{"compound": "reaction chd* → cyclo[CH2CHCHCHCHCH]* + H* on Ru(0001) precovered with 7.9 CO per nm²", "system": "1.02 nm² cell, chd: 1,3-cyclohexadiene", "method": "optB88-vdW//rev-vdW-DF2", "remark": "the same calculation in rev-vdW-DF2 missed its lab check on clean surfaces' barriers; any barrier to entering the layer is left out", "apparent activation barrier, referenced to the gas-phase reactant [eV]": -1.32}
{"compound": "Ti(CH3CH(CH3)O)4* -> Ti(CH3CH(CH3)O)3* + CH3CH(CH3)O* on Si-terminated C54-TiSi2(111) with 7.7×10¹⁴ Cl cm⁻² preadsorbed", "system": "1.82 nm² cell", "method": "optB88-vdW//rev-vdW-DF2", "remark": "the same calculation in rev-vdW-DF2 missed its lab check on clean surfaces' barriers; the surface itself rearranges; the layer rearranges into a higher form than its reference, and a lower one may exist; may include a further rebuilding of the surface; any barrier to entering the layer is left out", "apparent activation barrier, referenced to the gas-phase reactant [eV]": -0.26}